Within OFR2, the Ga4BNP4(010) surface (Cm, No. 8) (5.4-Å-thick slab) is found to have an electron affinity of 4.8 eV.
The (100) surface of Hg3Zn2Te5 (Imm2) (8.9 Å film) was studied in DFT (PBEsol), where its electron affinity equals 4.0 eV.
Within HSE06 hybrid DFT, the CsCo3O6(100) surface (C2/m, No. 12) (9.4-Å-thick slab) is found to have an electron affinity of 5.0 eV.
Within DFT (PBEsol), the ScAgSnS3(010) surface (Cmcm, No. 63) (6.8-Å-thick slab) is found to have an electron affinity of 3.7 eV.